Simulation summary

Be$_2$CdS$_3$ (Cc) by PET-OMAD-S (machine-learned potential) => volume 17.1 Å3/atom
O$_8$Si$_3$Ti (P3), Si-site B (B$_{Si}$) (site 2 of 3), 1 out of 9 by DFT-HSE06 => calculated largest eigenvalue gap in the neighborhood of the Fermi level 4.809 eV, calculated HOMO-LUMO energy gap ΔE$_{HL}$ 0.788 eV, cell spin magnetic moment 1 Bohr magnetons, largest on-site spin moment 0.272 Bohr magnetons
CuSbSe(100) slab (Pmn2$_1$), 9.6 Å thick film by DFT-r2SCAN => surface energy σ 0.46 J/m2
LaPo$_4$Y$_3$ (Pm-3m), Po-site Bi (Bi$_{Po}$) (next to 2 La and 4 Y), 1 out of 16 by DFT-r2SCAN => density of states within about 0.4 eV of the Fermi energy 0.697 states/eV per atom
K5H4F (Immm), (100) surface, 5.9 Å film by DFT-HSE06 => vertical distance between the film's topmost and bottommost nuclei 3.837 Å, shortest nearest-neighbor distance 2.576 Å
ordered ZrNb$_{1.5}$Ta$_{0.5}$Ge$_2$ (Pm) by SevenNet-l3i5 (machine-learned potential) => K$_0$ 151 GPa
stannite CCdTS (I-42m), Cd-site Ti (Ti$_{Cd}$), 1 out of 4 by DFT-r2SCAN (remark: doubtful: the moment doesn't fit the electron count, so bands are partly filled on this k-mesh) => calculated HOMO-LUMO energy gap ΔE$_{HL}$ 0.000 eV
iridium (Ir) (P6$_3$/mmc), (0001) face, 15.5 Å thick film by HISS => density of states within about 0.2 eV of the Fermi energy 0.987 states/eV per atom
Cu$_4$Si$_4$YZr (P4/mmm), Cu-site Fe (Fe$_{Cu}$), 12.5% Fe-doped by DFT-HSE06 (remark: doubtful) => cell spin magnetic moment 2.05 Bohr magnetons
RhAl8 (I4/mmm), (001) surface, 7.9 Å film by DFT-PBEsol (remark: doubtful) => density of states within about 0.2 eV of the Fermi energy 0.372 states/eV per atom
AgAsFLa, (100)-oriented film, ≈8-Å-thick layer with the outermost F substituted by Cl, indices in the ordered crystal's lattice basis by WC => workfunction 4.16 eV
Al6PAs3Sb2 (P3m1), neutral Al vacancy (site 6 of 6), 48-atom cell by DFT-r2SCAN (remark: doubtful) => cell spin magnetic moment 0.116 Bohr magnetons, largest on-site spin moment 0.012 Bohr magnetons
Ti3CrPt12 (P4/mmm) by rMS-RPBEl => density of states within about 0.4 eV of the Fermi energy 0.571 states/eV per atom, spin polarization near E$_F$ 32.64 %, largest on-site spin moment 3.318 Bohr magnetons
Ag$_2$Al(010) slab (Cm), 4.4 Å thick film by DFT-r2SCAN => density of states within about 0.2 eV of the Fermi energy 0.405 states/eV per atom
BaCa4Te2Se3 (Cm) by PET-OMAD-S (machine-learned potential) => polycrystalline shear wave velocity 2.404 km/s, Debye characteristic temperature from elastic data 256.6 K
Ag6SnSb (P4/mmm), neutral Sb vacancy, 32-atom cell by WC => density of states within about 0.4 eV of the Fermi energy 0.297 states/eV per atom
CuGeTi (I4/mmm), Ge-site Ga (Ga$_{Ge}$), 1 out of 18 by DFT-HSE06 => substitution energy E$_{sub}$ 0.62 eV
Ag3Te (I4/mmm), (100) surface, 6.4 Å film by DFT-HSE06 => workfunction 4.61 eV
KScRu2O6 (Imm2), (100) surface, 8.4 Å film by BEEF-vdW (remark: doubtful: the run may have ended in a false, metastable or unconverged electronic or spin state) => density of states within about 0.2 eV of the Fermi energy 0.516 states/eV per atom, spin polarization near E$_F$ -12.51 %, largest on-site spin moment 1.398 Bohr magnetons
Hf2SeS3 (Pm) by r2SCAN+D3(BJ) => hole effective mass (harmonic mean over directions) 0.363 m0, Voigt–Reuss–Hill shear modulus 22.34 GPa, polycrystalline Young's modulus (Hill) 55.66 GPa, excess enthalpy over a mechanical mixture of R-3m HfS$_2$ and R-3m HfSe$_2$ 1.819 meV per atom, VRH Poisson's ratio 0.246
ordered Sn$_{0.25}$Si$_{0.25}$Ge$_{0.5}$ (P-4m2), neutral antisite Ge on the Si sublattice (Ge$_{Si}$), 32-atom supercell by DFT-r2SCAN => average displacement of first-nearest-neighbor atoms away from the defect site 0.041 Å, maximum host-atom displacement Δr$_{max}$ 0.044 Å
CrMo$_4$Nb (P2/m) by PET-OMat-S (machine-learned potential) => volume 15.5 Å3/atom
CeSb (Fm-3m), (001) surface, 9.4 Å film by PBEsol+SOC => workfunction 3.59 eV
ordered NbMo$_{0.5}$W$_{0.5}$PtAl$_5$ (Fmm2) by DFT-r2SCAN => volume 15.3 Å3/atom
Si$_2$Ta$_2$Zr (P4/mbm) by DFT-HSE06 => density of states within about 0.4 eV of the Fermi energy 0.223 states/eV per atom
HoCoGe2 (Cmcm) by DFT-r2SCAN => magnetic moment 0.96 Bohr magnetons per atom
LaNiCu11 (P-1), neutral Cu vacancy (next to 8 Cu and 2 Ni), 26-atom cell by DFT-PBEsol => density of states within about 0.4 eV of the Fermi energy 0.401 states/eV per atom
Ca3Ag2Zn (P4/mmm), (110) surface, 7.7 Å film by DFT-HSE06 => workfunction 2.95 eV
Ge$_6$Sn (Imm2), Ge-site As (As$_{Ge}$) (site 2 of 7), 1 out of 24 by DFT-PBEsol (remark: doubtful: it relaxed to a cell whose proportions differ from the given one's by over 8%) => density of states within about 0.4 eV of the Fermi energy 0.162 states/eV per atom
BaCuBSe3 (C2/m), (100) surface, 10.3 Å film by DFT-PBEsol (remark: doubtful: the cells may differ in a second way, such as a distortion that only some of them made, so their differences needn't come from the stated change) => VBM depth below vacuum 3.71 eV
MoPdV$_2$ (P4/nmm) by DFT-r2SCAN => volume 14.3 Å3/atom
NiRhRu$_4$(11-20) slab (P3m1), 4.0 Å thick film by r2SCAN+rVV10 (remark: doubtful: it includes the strain energy of another functional's geometry) => surface energy σ 3.45 J/m2